First-principles data

1. clean α-quartz SiO2(0001) terminated with Si–O–Si bridges, reaction H2S → SH* + H* (dissociative adsorption), 1.44 nm² cell: r2SCAN+rVV10 (remark: this method missed its lab check on barriers; may be largely strain; the products lie above the transition state; the saddle covers only part of the step; the saddle may be that of another motion) activation energy from the adsorbed state 2.25 eV, E(TS) − E(separated reactants) 2.07 eV
2. Si(100) (2×1) reconstructed surface with every dimer atom capped by one Cl, reaction Cl* + Ge2H6 → H* + GeH2(GeH3)Cl, 1.18 nm² cell: r2SCAN+rVV10 (remark: this method missed its lab check on barriers) activation barrier from the adsorbed state 1.57 eV, transition-state energy referenced to the reactants at infinite separation 1.33 eV